Calculated properties

r2SCAN predicts that trigonal RbK3(TeO3)2 (space group P321) has an electrons per atom (filled shells, Rb 4p) of 6.0, a band centre from the valence band top (filled shells, Rb 4p) of -9.10 eV, an electrons per atom (filled shells, K 3p) of 6.0, a band centre from the valence band top (filled shells, K 3p) of -11.72 eV, an electrons per atom (filled shells, Te 5s) of 1.2 and a band centre from the valence band top (filled shells, Te 5s) of -7.92 eV.
r2SCAN gives orthorhombic Sr2TbCu2GaO7 (space group Ima2) a formation energy of -2.37 eV/atom.
r2SCAN gives tetragonal PuTc2Ge2C (space group P4/mmm) a states at the Fermi level of 1.06 per eV per atom.
r2SCAN predicts that tetragonal Ta2Cu (space group I4/mmm) has an interband ε2 (0.5 eV) of 52, an interband ε2 (0.75 eV) of 44, an interband ε2 (1 eV) of 37, an interband ε2 (1.25 eV) of 34, an interband ε2 (1.5 eV) of 26 and an interband ε2 (2 eV) of 19.